DFT results

[r2SCAN+U fit to orders, Monte Carlo] TiVO4 (space group No. 20): Curie temperature from energy mapping = 49 K
[r2SCAN fit to orders, Monte Carlo] MnPO4 (manganese(III) phosphate) (space group No. 15): Curie temperature from energy mapping = 27 K
[r2SCAN+U fit to orders, Monte Carlo] VOF (vanadium(III) oxyfluoride) (space group No. 29): Curie temperature from energy mapping = 211 K
[r2SCAN+U fit to orders, Monte Carlo] Cs3Co4O8 (space group No. 81), transition: Curie: Curie temperature from energy mapping = 903 K